Computed values

Formula; Symmetry; Case; Method; Density of states within about 0.4 eV of the Fermi energy [states/eV per atom]
LaCu10In; Pmmm; neutral Vac_Cu (site 4 of 5), calculated in a cell of 24 atoms; HSE; 0.322
SrCa2Cu9; C2/m; -; r²SCAN+D3(BJ); 0.421